Zn2Cd2SeTe3 (R3m), 2 + 2 superlattice by DFT-LDA (remark: doubtful: it includes the strain energy of another functional's geometry) → formation energy -0.28 eV/atom
trigonal Ru3As2 (P-3m1, No. 164) by HSE06 hybrid DFT → volume 14.9 Å³/atom
orthorhombic VPd2 (Immm, No. 71) by vdW-DF-cx → calculated band gap 0.00 eV
orthorhombic Ca2Al4SnGe (Cmmm, No. 65) by PET-OMAD-S (machine-learned potential) → shear modulus (Hill average) 35.09 GPa, Young's modulus (Hill average) 86.87 GPa, highest zone-centre vibration of the computed cell 280.1 cm⁻¹, Poisson's ratio (Hill average) 0.238, longitudinal speed of sound in a polycrystal 5.114 km/s, transverse speed of sound in a polycrystal 3.000 km/s
trigonal Na2SrS2 (P-3m1, No. 164) by HSE06 hybrid DFT → density 2.663 g/cm³, mean distance to the nearest neighbour 2.814 Å, lattice constant a 4.433 Å, lattice constant c 7.245 Å, mean distance from S to its 7 nearest neighbours 2.902 Å
orthorhombic AgAu (Pmma, No. 51), superlattice with a 1 + 1 repeat by HSE06 hybrid DFT → calculated band gap 0.00 eV
cubic ZrTiIr6 (Fm-3m, No. 225), superlattice with a 1 + 1 repeat by r2SCAN meta-GGA → density 17.94 g/cm³, mean distance to the nearest neighbour 2.765 Å, lattice constant a 7.821 Å, mean distance from Ti to its 12 nearest neighbours 2.765 Å, mean distance from Zr to its 12 nearest neighbours 2.765 Å
MnCoPtGa (F-43m) by r2SCAN meta-GGA → calculated band gap 0.00 eV
orthorhombic Nb2AgRuIr2Cu2 (Pmmm, No. 47), superlattice with a 1 + 1 repeat by DFT-LDA → density of states within about 0.4 eV of the Fermi level 0.638 states/eV per atom
tetragonal Gd2MoO2 (I4/mmm, No. 139) by rMS-RPBEl → net magnetic moment 3.61 μB/atom
tetragonal Ta2Ti2WRu3 (P4mm, No. 99), superlattice with a 2 + 2 repeat by r²SCAN+SOC → volume 15.4 Å³/atom
tetragonal IrSnPb (P4/mmm, No. 123), superlattice with a 2 + 2 repeat by GGA-PBEsol → reflectance at 589 nm 63.45 %, refractive index at 589 nm 2.530, extinction coefficient at 589 nm 3.902, refractive index at 193 nm 1.264, extinction coefficient at 193 nm 2.338
orthorhombic BaCaAg4 (Pmmm, No. 47), superlattice with a 1 + 1 repeat by MS2 (remark: doubtful: it includes the strain energy of another functional's geometry) → formation energy -0.17 eV/atom
tetragonal HgGeSb2 (I-42d, No. 122) by BLYP (remark: doubtful: it includes the strain energy of another functional's geometry) → formation energy 0.06 eV/atom
monoclinic Ta4ReWMnCr (Pm, No. 6), superlattice with a 2 + 2 repeat by HISS+SOC → calculated band gap 0.00 eV
tetragonal Y3PtZn2 (P4/mmm, No. 123) by r2SCAN meta-GGA → density 7.438 g/cm³, mean distance to the nearest neighbour 3.033 Å, lattice constant a 3.540 Å, lattice constant c 10.55 Å, mean distance from Pt to its 8 nearest neighbours 3.016 Å
orthorhombic CsAuHgSe2 (Cmme, No. 67) by HSE06 hybrid DFT → formation energy -0.65 eV/atom
TiSnS4 (I-4), 1 + 1 superlattice by r2SCAN meta-GGA → formation energy -0.83 eV/atom
Ga2Se2S (I41md) by DFT-LDA → hole mass (harmonic mean over directions) 0.404 m_e
orthorhombic Sr4RhAu (Pmmn, No. 59), superlattice with a 2 + 2 repeat by MS-B86bl → density of states within about 0.4 eV of the Fermi level 0.408 states/eV per atom
orthorhombic BaSrCuO3 (Pmmm, No. 47), superlattice with a 1 + 1 repeat by MACE-MPA-0 (machine-learned potential) → shear modulus (Hill average) 45.95 GPa, Young's modulus (Hill average) 117.5 GPa, Poisson's ratio (Hill average) 0.279, longitudinal speed of sound in a polycrystal 5.124 km/s, transverse speed of sound in a polycrystal 2.839 km/s, elastic Debye temperature 371.1 K
orthorhombic YSi3 (Cmcm, No. 63) by AM05 (remark: doubtful: it includes the strain energy of another functional's geometry) → formation energy -0.45 eV/atom
orthorhombic ZrGe2 (Fddd, No. 70) by GGA-PBEsol → density of states within about 0.4 eV of the Fermi level 0.349 states/eV per atom
trigonal BaMgPH (P3m1, No. 156) by DFT-LDA → mean electron effective mass 0.34 m_e
GaTeSiAs, two-dimensional structure, bilayer, 180° twist, Te on top of As by rev-vdW-DF2 (remark: doubtful) → ionization energy 5.49 eV
monoclinic Ni2BC (C2/m, No. 12), superlattice with a 2 + 2 repeat by RPA@r²SCAN → formation energy 0.21 eV/atom
orthorhombic Ni4CuAgPb2 (Pmm2, No. 25), superlattice with a 1 + 1 repeat by vdW-DF2 → density of states within about 0.4 eV of the Fermi level 0.617 states/eV per atom
CuF2 (P42/mnm) by vdW-DF-cx → calculated band gap 0.00 eV
Ti2PSe2, two-dimensional structure, 2L, parallel orientation, Se eclipsing Se by r²SCAN+D3(BJ) → lattice constant a 3.502 Å, mean distance to the nearest neighbour 2.501 Å, height between the outermost atoms 15.42 Å, spacing of the two layers' centres 9.476 Å
tetragonal Ta4MoWFe2 (P4/mmm, No. 123), superlattice with a 2 + 2 repeat by r2SCAN meta-GGA → density of states within about 0.4 eV of the Fermi level 0.694 states/eV per atom, spin polarisation near the Fermi level 17.20 %
cubic K2FeRuO6 (Fm-3m, No. 225), superlattice with a 1 + 1 repeat by PBEsol+DMFT → largest lasting moment of a d shell in the paramagnet 3.910 μB, largest instantaneous moment of a d shell 4.066 μB
orthorhombic MnFeIr4Co2 (Pmmm, No. 47), superlattice with a 1 + 1 repeat by SevenNet-0 (machine-learned potential) → bulk modulus 235 GPa